ε-trinickel nitride, (101̄0) plane strained biaxially by -1.2% by BLYP -> mean density of states in a window of roughly ±0.2 eV centred on EF 0.575 states/eV per atom
Ti2NbAu (P4/mmm), on the lattice of Zr2NbAu by TM -> mean density of states in a window of roughly ±0.2 eV centred on EF 1.307 states/eV per atom, mean Fermi speed 2.894 10⁵ m/s
Al₂Cu₃Mo (P4/mmm) by rSCAN -> mean density of states in a window of roughly ±0.2 eV centred on EF 0.174 states/eV per atom
MoSrF₆ (C2/m) by OFR2 -> mean density of states in a window of roughly ±0.2 eV centred on EF 0.732 states/eV per atom, spin polarization near the Fermi level 100 %, largest local spin magnetic moment μ_spin 1.689 μB